DFT results

According to DFT (r2SCAN), BeMgGeB5 [Cmce, no. 64] has a K0 of 139 GPa.